DFT results

YGa2N3 in P3m1, no. 156, neutral N self-interstitial (N_i), 24 atoms/cell by HSE06 → calculated largest eigenvalue gap in the neighborhood of the Fermi level 1.435 eV, calculated occupied-unoccupied gap 1.435 eV, net magnetic moment of the simulation cell (spin only) 1 μ_B, largest atomic spin magnetic moment 0.308 μ_B
AgCuO4(110) surface in Imma, no. 74, 4.1 Å thin film by PBE+D3(BJ) → workfunction 7.5 eV
GaSn(10-10) surface in P63/mmc, no. 194, 3.8 Å thin film by PET-OMat-S (machine-learned potential) → surface energy 0.5 J m-2
Bi3SbTe6, neutral Te vacancy (site 4 of 6) in a sheet, 20-atom cell by PBE → distance between the outermost atomic planes 7.501 Å, mean outward relaxation of the nearest neighbours around the defect -0.127 Å, maximum host-atom displacement 0.296 Å
IrCu2Al3 in Cmmm, no. 65 by PBEsol → E_form -0.5 eV/atom
YIr2Si2 in I4/mmm, neutral Y vacancy, 25-atom cell, from the pure elements by r2SCAN+rVV10 → formation energy E_f 4.7 eV
HfZrTi2Ge4Si4 in C222 by r2SCAN → density of states within about 0.4 eV of the Fermi energy 0.331 states/eV per atom, enthalpy of mixing ΔH_mix from the F222 end members ZrTiGe2Si2 and HfTiGe2Si2 0.091 meV atom⁻¹
GaAl3P3As(11-20) surface in R3m, no. 160, 9.7 Å thin film by PBEsol → ionization potential 5.5 eV